First-principles data

## Ta3NbS7Se (P3m1), +1.5% biaxial strain in the (0001) plane
PBE+D3(BJ) results
lattice constant a: 3.368 Å
lattice constant c: 23.35 Å
density: 6.798 g/cm³
mean distance to the nearest neighbour: 2.488 Å
shortest distance from Se to its first shell of neighbours: 2.599 Å
longest distance from Se to its first shell of neighbours: 2.599 Å

## ordered GeSe0.75Te0.25 (Pm, monoclinic)
r2SCAN+rVV10 results
lattice constant a: 4.583 Å
lattice constant b: 3.890 Å
lattice constant c: 11.14 Å
density: 5.476 g/cm³
mean distance to the nearest neighbour: 2.572 Å
β of the conventional cell: 90.26 °

## Sr2RuSnO6 (C2/m)
DFT (PBE) results
energy of formation: -1.97 eV/atom

## HfGeSi (F222, orthorhombic)
PET-OMat-S (machine-learned potential) results
volume: 17.1 Å³/atom

## EuCo2Al9 (P6/mmm, hexagonal), P = 15 GPa
DFT (PBE) results
net moment: 0.58 μB/atom

## SiGe (Cm)
GFN1-xTB (tight binding) results
shear modulus (Hill average): 40.19 GPa
Young's modulus (Hill average): 102.8 GPa

## ordered Hf0.5Zr0.5N (C2/m, monoclinic), [100]–[010] shear strain: +3.6%
DFT (PBE) results
density of states within about 0.2 eV of the Fermi level: 0.252 states/eV per atom
energy relative to the unstrained cell: 6.323 meV/atom
shear stress: 4.740 GPa

## Co3NiGe4 (R3), +1.6% biaxial strain in the (0001) plane
BLYP results
remark: doubtful: the k-mesh, or the interpolation on it, may be too coarse
density of states within about 0.2 eV of the Fermi level: 0.472 states/eV per atom